Calculated properties

RPBE gives P at the Σ3 (111)[1-10] symmetric tilt grain boundary in fcc Cu (one solute atom per 0.66 nm²) (remark: the same calculation in r2SCAN missed its lab check) a segregation energy at the most stable site, relative to a substitutional site in bulk Cu (negative = favorable segregation) of -0.02 eV.